Calculated properties

Compound & System & Method & Remark & Result \\
\hline
amorphous TiO2 with an OH density of 4.1 nm⁻² and an adsorbed O-Ru(cymene)(chd·H)* left by O-H* + Ru(cymene)(chd) & reaction Ru(cymene)(chd·H)* + H2 → RuH(cymene)* + chd·H2, 1.46 nm² slab cell, gas phase at 10 Pa & transition-state theory on optB88-vdW//r²SCAN+rVV10 & not checked against measurements; a lower path may exist; an approximate top, which may be no true saddle; one patch of a glass that a learned potential made & log10 of the net turnover frequency in s⁻¹ at 150 °C, neglecting competing reactions -10.4; log10 of the net turnover frequency in s⁻¹ at 250 °C, neglecting competing reactions -7.9; log10 of the net turnover frequency in s⁻¹ at 350 °C, neglecting competing reactions -6.2; log10 of the net turnover frequency in s⁻¹ at 450 °C, neglecting competing reactions -5.0 \\
methylated amorphous SiO2 with 2.8 Si-CH3/nm² and 1.4 OH/nm² (model of SiOCH) & reaction O-H* + Cu(dmap)2 → O-Cu(dmap)* + Hdmap (Cu(dmap)2 = bis(1-dimethylamino-2-propoxo)copper) at a full inhibitor layer of (dimethylamino)trimethylsilane (bound by SiMe3(NMe2) + H* → SiC3H9* + C2H7N; 0.7 per nm²), 1.45 nm² slab cell, gas phase at 10 Pa & transition-state theory on r²SCAN+rVV10 & not checked against measurements; one patch of a glass that a learned potential made; the slab may have a lower form; with estimated vibrations & log10 of the net turnover frequency in s⁻¹ at 150 °C, neglecting competing reactions -4.5; log10 of the net turnover frequency in s⁻¹ at 250 °C, neglecting competing reactions -2.9; log10 of the net turnover frequency in s⁻¹ at 350 °C, neglecting competing reactions -1.8 \\
TiN (100), bare & reaction [C5H7O2]* + Mo(CO)6 → [C5H7O2]Mo(CO)5* + CO at a full inhibitor layer of acetylacetone (enol) (bound by Hacac → C5H7O2* + ½ H2; 3.4 per nm²), 1.78 nm² slab cell, gas phase at 10 Pa & transition-state theory on rev-vdW-DF2//r²SCAN+rVV10 & not checked against measurements; from a constrained structure, not a true saddle; its electronic state is in doubt; the final products' energy is unknown; with estimated vibrations & log10 of the net turnover frequency in s⁻¹ at 150 °C, neglecting competing reactions -49.8; log10 of the net turnover frequency in s⁻¹ at 250 °C, neglecting competing reactions -40.7; log10 of the net turnover frequency in s⁻¹ at 350 °C, neglecting competing reactions -34.4 \\
clean (111) surface of platinum & reaction Ru(cymene)(chd) → C16H21Ru* + H* (by C-H scission; Ru(cymene)(chd) = (1,3-cyclohexadiene)(p-cymene)ruthenium), 1.07 nm² slab cell, gas phase at 10 Pa & transition-state theory on rev-vdW-DF2//r²SCAN+rVV10 & this method missed its lab check on sticking probabilities; a higher saddle may lie on the way; assumes that the H is carried off; crowded by its periodic images; its electronic state is in doubt; the adsorbed molecule has a nearly broken bond & log10 of the net turnover frequency in s⁻¹ at 150 °C, neglecting competing reactions 2.6; log10 of the net turnover frequency in s⁻¹ at 250 °C, neglecting competing reactions 4.0; log10 of the net turnover frequency in s⁻¹ at 350 °C, neglecting competing reactions 4.1; log10 of the net turnover frequency in s⁻¹ at 450 °C, neglecting competing reactions 4.0 \\
β-Si3N4(0001) with 6.0 OH and 6.0 NH per nm², carrying the product of O-H* + Ru(cymene)(chd) → O-Ru(cymene)(chd·H)* & reaction Ru(cymene)(chd·H)* + H2 → RuH(cymene)(chd·H)* + H* (with that H on an atom that held the fragment), 1.50 nm² slab cell, gas phase at 10 Pa & transition-state theory on ωB97M-V//r²SCAN+rVV10 & not checked against measurements; a by-product's leaving isn't counted; a lower path may exist; a product has no bond to the surface, and might desorb; other bonds change too; the product can fall back, so it assumes a further step that takes 1 s; the slab has a lower form; with estimated vibrations & log10 of the net turnover frequency in s⁻¹ at 150 °C, neglecting competing reactions -9.7; log10 of the net turnover frequency in s⁻¹ at 250 °C, neglecting competing reactions -6.9; log10 of the net turnover frequency in s⁻¹ at 350 °C, neglecting competing reactions -5.7; log10 of the net turnover frequency in s⁻¹ at 450 °C, neglecting competing reactions -6.1 \\
clean (0001) surface of ruthenium & reaction Ru(EtCp)2 → C14H17Ru* + H* (by C-H scission; Ru(EtCp)2 = bis(ethylcyclopentadienyl)ruthenium) at a full inhibitor layer of pinacolborane (bound by HBpin → BC6H12O2* + ½ H2; 2.5 per nm²), 1.57 nm² slab cell, gas phase at 10 Pa & transition-state theory on r²SCAN+rVV10 & not checked against measurements; assumes that the H is carried off; with estimated vibrations & log10 of the net turnover frequency in s⁻¹ at 150 °C, neglecting competing reactions -12.1; log10 of the net turnover frequency in s⁻¹ at 250 °C, neglecting competing reactions -10.1; log10 of the net turnover frequency in s⁻¹ at 350 °C, neglecting competing reactions -8.7 \\
bare W(110) & reaction Ru(acac)3 → C15H20O6Ru* + H* (by C-H scission; Ru(acac)3 = tris(acetylacetonato)ruthenium), 1.48 nm² cell, gas at 10 Pa & transition-state theory on optB88-vdW//r²SCAN+rVV10 & r2SCAN+rVV10 missed its lab check on sticking probabilities; a lower path may exist; assumes that the H is carried off; crowded by its periodic images; the adsorbed molecule has a nearly broken bond & log10 of the net turnover frequency in s⁻¹ at 150 °C, neglecting competing reactions -5.7; log10 of the net turnover frequency in s⁻¹ at 250 °C, neglecting competing reactions -1.9; log10 of the net turnover frequency in s⁻¹ at 350 °C, neglecting competing reactions 0.8; log10 of the net turnover frequency in s⁻¹ at 450 °C, neglecting competing reactions 2.7 \\
wurtzite CoO(0001) with 5.7 bridging OH per nm² (a model of native cobalt oxide) & reaction Ru(tmm)(CO)3 → Ru(tmm)(CO)2* + CO (Ru(tmm)(CO)3 = tricarbonyl(trimethylenemethane)ruthenium) at a full inhibitor layer of ethanol (bound by EtOH + OH* → C2H5O* + H2O; 5.7 per nm²), less one molecule per cell,, 1.40 nm² slab cell, gas phase at 10 Pa & transition-state theory on r²SCAN+rVV10 & not checked against measurements; from a constrained structure, not a true saddle; with estimated vibrations & log10 of the net turnover frequency in s⁻¹ at 150 °C, neglecting competing reactions -26.9; log10 of the net turnover frequency in s⁻¹ at 250 °C, neglecting competing reactions -21.9; log10 of the net turnover frequency in s⁻¹ at 350 °C, neglecting competing reactions -18.4 \\
m-HfO2(-111) with surface hydroxyls present as bridging OH (2.3 nm⁻²) and terminal OH (2.3 nm⁻²) & reaction O-H* + HfCl4 → O-HfCl3* + HCl at a full inhibitor layer of (dimethylamino)trimethylsilane (bound by SiMe3(NMe2) + H* → SiC3H9* + C2H7N; 3.1 per nm²), less one molecule per cell,, 1.31 nm² slab cell, gas phase at 10 Pa & transition-state theory on optB88-vdW//r²SCAN+rVV10 & not checked against measurements; from a constrained structure, not a true saddle; the reference layer relaxed to a lower form; with estimated vibrations & log10 of the net turnover frequency in s⁻¹ at 150 °C, neglecting competing reactions -2.3; log10 of the net turnover frequency in s⁻¹ at 250 °C, neglecting competing reactions 0.8; log10 of the net turnover frequency in s⁻¹ at 350 °C, neglecting competing reactions 2.8 \\
clean (0001) surface of cobalt & reaction [C4H9O3P]H* + MoO2Cl2 → [C4H9O3P]MoOCl2(OH)* at a full inhibitor layer of butylphosphonic acid (bound by BuPO3H2 → PC4H10O3* + ½ H2; 5.4 per nm²), 1.47 nm² slab cell, gas phase at 10 Pa & transition-state theory on optB88-vdW//r²SCAN+rVV10 & not checked against measurements; a higher saddle may lie on the way; an unconfirmed saddle; the product can fall back, so it assumes a further step that takes 1 s; with estimated vibrations & log10 of the net turnover frequency in s⁻¹ at 250 °C, neglecting competing reactions -35.1; log10 of the net turnover frequency in s⁻¹ at 400 °C, neglecting competing reactions -30.3; log10 of the net turnover frequency in s⁻¹ at 550 °C, neglecting competing reactions -27.2 \\
H-capped germanium (100)-(2×1) surface, one H on each atom of the dimers & reaction Ge-H* + Si2H6 → Ge-SiH2(SiH3)* + H2, 1.28 nm² slab cell, gas phase at 10 Pa & transition-state theory on r²SCAN+rVV10 & this method missed its lab check on sticking probabilities; other bonds change too & log10 of the net turnover frequency in s⁻¹ at 150 °C, neglecting competing reactions -16.3; log10 of the net turnover frequency in s⁻¹ at 250 °C, neglecting competing reactions -12.9; log10 of the net turnover frequency in s⁻¹ at 350 °C, neglecting competing reactions -10.5; log10 of the net turnover frequency in s⁻¹ at 450 °C, neglecting competing reactions -8.7 \\
NH2- and H-passivated Si(100)-(2×1) with one of each on every dimer and the NH2 groups lined up on a single side of the row & reaction Si-H* + MoOCl4 → Si-MoOCl3* + HCl, 1.18 nm² slab cell, gas phase at 10 Pa & transition-state theory on optB88-vdW//r²SCAN+rVV10 & r2SCAN+rVV10 missed its lab check on sticking probabilities; an electron probably moves on adsorption; with estimated vibrations & log10 of the net turnover frequency in s⁻¹ at 150 °C, neglecting competing reactions -0.1; log10 of the net turnover frequency in s⁻¹ at 250 °C, neglecting competing reactions 2.0; log10 of the net turnover frequency in s⁻¹ at 350 °C, neglecting competing reactions 1.9; log10 of the net turnover frequency in s⁻¹ at 450 °C, neglecting competing reactions 1.5 \\
hydroxylated m-ZrO2(-111) slab carrying 4.5 bridging OH per nm² & reaction C2H5O* + H2 → EtOH + H* at a full inhibitor layer of ethanol (bound by EtOH + OH* → C2H5O* + H2O; 4.5 per nm²), 1.33 nm² slab cell, gas phase at 10 Pa & transition-state theory on optB88-vdW//r²SCAN+rVV10 & r2SCAN+rVV10 missed its lab check on layers' densities and losses & log10 of the net turnover frequency in s⁻¹ at 150 °C, neglecting competing reactions -18.3; log10 of the net turnover frequency in s⁻¹ at 250 °C, neglecting competing reactions -13.5; log10 of the net turnover frequency in s⁻¹ at 350 °C, neglecting competing reactions -10.2; log10 of the net turnover frequency in s⁻¹ at 450 °C, neglecting competing reactions -7.9 \\
clean (111) surface of copper & reaction [C4H9S]* + Ta(NtBu)(NMe2)3 → NMe2* + [C4H9S]Ta(NtBu)(NMe2)2 (Ta(NtBu)(NMe2)3 = (tert-butylimido)tris(dimethylamido)tantalum) at a full inhibitor layer of butanethiol (bound by BuSH → C4H9S* + ½ H2; 6.1 per nm²), 1.48 nm² slab cell, gas phase at 10 Pa & transition-state theory on optB88-vdW//r²SCAN+rVV10 & not checked against measurements; a surface atom is drawn up, over an unknown barrier; an inhibitor lifts off the surface, over an unknown barrier; from a constrained structure, not a true saddle; the final products' energy is unknown; with estimated vibrations & log10 of the net turnover frequency in s⁻¹ at 150 °C, neglecting competing reactions -28.5; log10 of the net turnover frequency in s⁻¹ at 250 °C, neglecting competing reactions -24.1; log10 of the net turnover frequency in s⁻¹ at 350 °C, neglecting competing reactions -21.1 \\
clean NiSi(010) (Pnma setting, b the shortest axis) & reaction C5H14NSi* → CH2* + C4H12NSi* at a full inhibitor layer of (dimethylamino)trimethylsilane (bound by SiMe3(NMe2) → SiC5H14N* + ½ H2; 0.9 per nm²), 1.13 nm² of surface per supercell & transition-state theory on optB88-vdW//r²SCAN+rVV10 & r2SCAN+rVV10 missed its lab check on layers' densities and losses; faster ways of decomposing weren't searched; the product can fall back, so it assumes a further step that takes 1 s; the products may lie far above their lowest places; the slab has a lower form; with estimated vibrations & log10 of the net turnover frequency in s⁻¹ at 150 °C, neglecting competing reactions -10.9; log10 of the net turnover frequency in s⁻¹ at 250 °C, neglecting competing reactions -8.9; log10 of the net turnover frequency in s⁻¹ at 350 °C, neglecting competing reactions -7.5; log10 of the net turnover frequency in s⁻¹ at 450 °C, neglecting competing reactions -6.5 \\
a-InGaZnO4 (6.9 OH/nm²) & reaction Hf(OtBu)4 → Hf(OtBu)3* + OtBu* (with one of the surface's OH pulled off it and onto the Hf in the product's settled form; Hf(OtBu)4 = tetrakis(tert-butoxo)hafnium), 2.33 nm² slab cell, gas phase at 10 Pa & transition-state theory on rev-vdW-DF2//r²SCAN+rVV10 & this method missed its lab check on sticking probabilities; a lower path may exist; includes a rearrangement of the surface; one patch of a glass that a learned potential made; the adsorbed molecule has a nearly broken bond; the product can fall back, so it assumes a further step that takes 1 s; the slab has a lower form; with estimated vibrations & log10 of the net turnover frequency in s⁻¹ at 150 °C, neglecting competing reactions -11.0; log10 of the net turnover frequency in s⁻¹ at 250 °C, neglecting competing reactions -9.1; log10 of the net turnover frequency in s⁻¹ at 350 °C, neglecting competing reactions -8.9; log10 of the net turnover frequency in s⁻¹ at 450 °C, neglecting competing reactions -10.4 \\
hydroxylated rutile SnO2(110), with 4.7 terminal OH and 4.7 bridging OH per nm² & reaction O-H* + MoO2Cl2 → O-MoO2Cl* + HCl at a full inhibitor layer of (dimethylamino)trimethylsilane (bound by SiMe3(NMe2) + H* → SiC3H9* + C2H7N; 2.3 per nm²), 1.29 nm² cell, gas at 10 Pa & transition-state theory on HSE06-D3(BJ)//r²SCAN+rVV10 & not checked against measurements; from a constrained structure, not a true saddle; sensitive to the slab's thickness; the products lie above the transition state; with estimated vibrations & log10 of the net turnover frequency in s⁻¹ at 250 °C, neglecting competing reactions -4.7; log10 of the net turnover frequency in s⁻¹ at 400 °C, neglecting competing reactions -3.1; log10 of the net turnover frequency in s⁻¹ at 550 °C, neglecting competing reactions -2.1 \\
amorphous WO3 slab with 4.1 OH per nm², standing in for the native oxide on W, on which O-H* + MoO2Br2 → O-MoO2Br* + HBr has taken place & reaction MoO2Br* + H2 → MoHOBr(OH)*, 1.46 nm² slab cell, gas phase at 10 Pa & transition-state theory on ωB97M-V//r²SCAN+rVV10 & not checked against measurements; one patch of a glass that a learned potential made; the product can fall back, so it assumes a further step that takes 1 s; with estimated vibrations & log10 of the net turnover frequency in s⁻¹ at 150 °C, neglecting competing reactions -14.9; log10 of the net turnover frequency in s⁻¹ at 250 °C, neglecting competing reactions -13.0; log10 of the net turnover frequency in s⁻¹ at 350 °C, neglecting competing reactions -12.8; log10 of the net turnover frequency in s⁻¹ at 450 °C, neglecting competing reactions -12.6 \\
bare cubic TaN(100), distorted & reaction Ru(chd)(CO)3 → C9H7O3Ru* + H* (by C-H scission, on the surface's metal atoms; Ru(chd)(CO)3 = tricarbonyl(1,3-cyclohexadiene)ruthenium), 1.54 nm² cell, gas at 10 Pa & transition-state theory on optB88-vdW//r²SCAN+rVV10 & r2SCAN+rVV10 missed its lab check on sticking probabilities; a structure isn't fully relaxed; assumes that the H is carried off; its electronic state is in doubt; other bonds change too; the ideal slab's distortion is peculiar to this cell & log10 of the net turnover frequency in s⁻¹ at 150 °C, neglecting competing reactions 0.5; log10 of the net turnover frequency in s⁻¹ at 250 °C, neglecting competing reactions 2.9; log10 of the net turnover frequency in s⁻¹ at 350 °C, neglecting competing reactions 4.0; log10 of the net turnover frequency in s⁻¹ at 450 °C, neglecting competing reactions 4.1 \\
Si0.5Ge0.5(100) carrying OH on the Si and H on the Ge of each dimer, alternately on either side of the row & reaction O-[C3H9Si]* + Hf(NMe2)4 → O-Hf(NMe2)3* + [C3H9Si]NMe2 (Hf(NMe2)4 = tetrakis(dimethylamido)hafnium) at a full inhibitor layer of (dimethylamino)trimethylsilane (bound by SiMe3(NMe2) + H* → SiC3H9* + C2H7N; 3.3 per nm²), less one molecule per cell,, 1.22 nm² slab cell, gas phase at 10 Pa & transition-state theory on HSE06-D3(BJ)//r²SCAN+rVV10 & not checked against measurements; from a constrained structure, not a true saddle; one random arrangement of the alloy; with estimated vibrations & log10 of the net turnover frequency in s⁻¹ at 150 °C, neglecting competing reactions -27.1; log10 of the net turnover frequency in s⁻¹ at 250 °C, neglecting competing reactions -23.2; log10 of the net turnover frequency in s⁻¹ at 350 °C, neglecting competing reactions -20.5 \\
disordered RuO2 layer on Ru(0001), with 3.8 OH per nm² (a model of ruthenium's native oxide) & reaction Hf(MeCp)2Me2 → Hf(MeCp)2Me* + Me* (Hf(MeCp)2Me2 = dimethylbis(methylcyclopentadienyl)hafnium), 1.57 nm² cell, gas at 10 Pa & transition-state theory on r²SCAN+rVV10 & this method missed its lab check on sticking probabilities; no saddle was found; one patch of a glass that a learned potential made; the product can fall back, so it assumes a further step that takes 1 s & log10 of the net turnover frequency in s⁻¹ at 150 °C, neglecting competing reactions 4.1; log10 of the net turnover frequency in s⁻¹ at 250 °C, neglecting competing reactions 4.1; log10 of the net turnover frequency in s⁻¹ at 350 °C, neglecting competing reactions 4.0; log10 of the net turnover frequency in s⁻¹ at 450 °C, neglecting competing reactions 2.8 \\
amorphous MoO3 with an OH density of 4.1 nm⁻², as a model of native Mo oxide & reaction O-[C5H5N]* + MoO2Cl2 → O-MoOCl2(O[C5H5N])* at a full inhibitor layer of pyridine (bound by pyridine → C5H4N* + H*; 2.0 per nm²), less one molecule per cell,, 1.46 nm² slab cell, gas phase at 10 Pa & transition-state theory on HSE06-D3(BJ)//r²SCAN+rVV10 & not checked against measurements; a lower path may exist; a structure isn't fully relaxed; from a constrained structure, not a true saddle; its electronic state is in doubt; one patch of a glass that a learned potential made; the product can fall back, so it assumes a further step that takes 1 s; with estimated vibrations & log10 of the net turnover frequency in s⁻¹ at 250 °C, neglecting competing reactions -18.8; log10 of the net turnover frequency in s⁻¹ at 400 °C, neglecting competing reactions -15.5; log10 of the net turnover frequency in s⁻¹ at 550 °C, neglecting competing reactions -15.1 \\
a-Ta2O5 (4.7 OH/nm²) & reaction O-H* + MoCp2H2 → O-MoH(C5H5)2* + H2 (MoCp2H2 = bis(cyclopentadienyl)dihydridomolybdenum), 1.27 nm² slab cell, gas phase at 10 Pa & transition-state theory on optB88-vdW//r²SCAN+rVV10 & r2SCAN+rVV10 missed its lab check on sticking probabilities; a lower path may exist; a structure isn't fully relaxed; one patch of a glass that a learned potential made; the slab has a lower form & log10 of the net turnover frequency in s⁻¹ at 150 °C, neglecting competing reactions -2.6; log10 of the net turnover frequency in s⁻¹ at 250 °C, neglecting competing reactions -0.4; log10 of the net turnover frequency in s⁻¹ at 350 °C, neglecting competing reactions -0.4; log10 of the net turnover frequency in s⁻¹ at 450 °C, neglecting competing reactions -0.4 \\
clean (110) surface of molybdenum & reaction Ru(EtCp)(dmpd) → Ru(dmpd)* + EtCp* (Ru(EtCp)(dmpd) = (2,4-dimethylpentadienyl)(ethylcyclopentadienyl)ruthenium), 1.12 nm² slab cell, gas phase at 10 Pa & transition-state theory on r²SCAN+rVV10 & this method missed its lab check on sticking probabilities; a higher saddle may lie on the way; crowded by its periodic images; the adsorbed molecule has a nearly broken bond; with estimated vibrations & log10 of the net turnover frequency in s⁻¹ at 150 °C, neglecting competing reactions -18.5; log10 of the net turnover frequency in s⁻¹ at 250 °C, neglecting competing reactions -12.5; log10 of the net turnover frequency in s⁻¹ at 350 °C, neglecting competing reactions -8.5; log10 of the net turnover frequency in s⁻¹ at 450 °C, neglecting competing reactions -5.5 \\
hydroxylated wurtzite ZnO(0001), with 5.6 bridging OH per nm² & reaction HfCl4 → HfCl3* + Cl* at a full inhibitor layer of (dimethylamino)trimethylsilane (bound by SiMe3(NMe2) + H* → SiC3H9* + C2H7N; 2.8 per nm²), 1.44 nm² cell, gas at 10 Pa & transition-state theory on optB88-vdW//r²SCAN+rVV10 & not checked against measurements; a product has no bond to the surface, and might desorb; a surface atom is drawn up, over an unknown barrier; the polar slab has an unscreened field; the product can fall back, so it assumes a further step that takes 1 s; with estimated vibrations & log10 of the net turnover frequency in s⁻¹ at 150 °C, neglecting competing reactions -11.2; log10 of the net turnover frequency in s⁻¹ at 250 °C, neglecting competing reactions -9.3; log10 of the net turnover frequency in s⁻¹ at 350 °C, neglecting competing reactions -8.6 \\